Computed values

compound	space group	system	method	remark	result	observed
SnWO4	Cmmm, #65	(100) surface, 10.2-Å-thick slab	DFT-PBEsol	-	calculated E_gap 0.0 eV	bulk SnWO4 (β, P213): optical gap 2.91 eV (powder, microcubes)
ZnMg3O4	Pmm2, #25	substitutional Cl on the O site (site 3 of 4), 1/16 substitution	LAK	doubtful: it includes the strain energy of another functional's geometry	substitutional energy 5.3 eV	-
Bi2MnCa	P4/nmm, #129	(100) surface, 9.0-Å-thick slab	DFT-PBE	not the ground state	N(E) within ~0.2 eV of E_F 0.649 states/eV per atom; spin polarisation near the Fermi level 24.64 %; maximum site-projected spin moment 3.206 μB	-
Au9HgSn2	C2	-	PBE+D3(BJ)	-	N(E) within ~0.4 eV of E_F 0.298 states/eV per atom	-
HfZrO4	Pban	-	DFT-PBEsol	-	mean atomic volume 11 Å³ per atom	-
InGaAl2O6	Cm	-	DFT-PBEsol	-	hole effective mass m_h* harmonically averaged over directions 2.961 m_e	-
Pt2SSe2Te	Pm, #6	substitutional P on the Se site (site 1 of 2), 1/8 substitution	PBE+D3(BJ)	-	substitutional energy 0.4 eV	-
CrMo2TaN4	P-6m2, #187	neutral Ta vacancy, periodic cell with 32 atoms	AM05	doubtful: the average over energy may be far from the value at the Fermi level itself, and can even change the other way	N(E) within ~0.4 eV of E_F 0.536 states/eV per atom	-
Cu2S	P43212	P substituting for S, 12.5% P	DFT-r2SCAN	-	calculated max. energy gap near E_F 0.815 eV; calculated occupied-unoccupied gap 0.000 eV	undoped Cu2S (chalcocite, P21/c): band gap 1.2 eV (direct)
Cd5S3Te2	I-4m2, #119	(100) surface, 4.4-Å-thick slab	PBE+D4	doubtful: it includes the strain energy of another functional's geometry	surface energy σ 0.4 J/m2	-
Na4BrCl3	Pm-3m, #221	-	DFT-PBE	-	bulk modulus B_0 23 GPa	-
barium antimonate (BaSb2O6)	P-31m, #162	neutral Sb vacancy, periodic cell with 27 atoms	PBEsol+D3	-	total spin moment per cell 5 μB; maximum site-projected spin moment 0.416 μB	-